First-principles data

DFT-r2SCAN predicts that ThCoGa [P-62m] has a flat-surface solar absorptance of 40 %, a plasmonic FOM (−Re ε/Im ε) at 250 nm of 0.42, a reflectivity R(λ = 250 nm) of 54 % and a luminous transmittance in daylight (10 nm film) of 19 %.
DFT-r2SCAN predicts that orthorhombic NaB2P2 [Pmm2, orthorhombic] has a net spin moment of 0.00 μ_B/atom.
DFT-HSE06 gives orthorhombic RbBi2F7 [Cmcm, orthorhombic] a computed band gap of 6.65 eV.
RPBE predicts that orthorhombic calcium fluoride [Pnma, orthorhombic] (compare: structure) has a RPBE band gap of 7.28 eV. Experiment gives CaF2 (Fm-3m) a band gap of 12.5 eV.
PBEsol with the coupling to phonons gives cubic Sc3AlO [Pm-3m, cubic] a Sommerfeld constant γ of 9.89 mJ/(mol K²).
DFT-r2SCAN predicts that SrZnO2 [P3121] has a bulk elastic modulus of 102 GPa.
DFT-r2SCAN predicts that NaCaTi2VSiO10 [C2] has an ε∞ of 4.36, a lowest optical phonon frequency ω_opt(Γ) of 81 1/cm, a frequency of the highest optical mode at the Γ point (LO–TO splitting included) of 990 1/cm and a mean polar phonon frequency of 141 1/cm.
r²SCAN+rVV10 predicts that monoclinic RaSrMg2S4 [Cm, monoclinic] has a maximum thickness-mode coupling k_t² for longitudinal bulk acoustic waves of 1.4 %, a highest longitudinal piezoelectric charge constant of 18.0 pC/N, an e33,max of 0.38 C/m2, a max. clamped-film piezoelectric constant e31,f of 0.74 C/m2, a highest longitudinal piezoelectric g constant of 154.2 mV m/N and a largest ratio of the squared effective piezoelectric coefficient e31,f to the absolute permittivity of 4.1 GPa.